Computed values

RPBE//r²SCAN+rVV10 gives the Ru(0001) slab with a (2×2) O_hcp adlayer at ¼ ML and 15.9 added Cl adatoms per nm² (1.01 nm² cell) (remark: a rebuilt layer, which a real surface needn't reach; r2SCAN+rVV10 missed its lab check on level shifts) a ΔWF vs. unmodified surface of 1.13 eV.